Calculated properties

Calculations on gaseous AlMe2(OH2) (name: aquadimethylaluminium) with ωB97M-V//ωB97X-D3(BJ) yield an Al(3p) character of the attached electron's orbital after anion fragmentation of 34 %, an Al(3s) character of the attached electron's orbital after anion fragmentation of 32 %, a C(2p) character of the attached electron's orbital after anion fragmentation of 11 %, a H(1s) character of the attached electron's orbital after anion fragmentation of 8 %, a C(2s) character of the attached electron's orbital after anion fragmentation of 4 % and a portion of the attached electron's MO in the fragmented anion not spanned by the occupied free-atom shells of 8 %.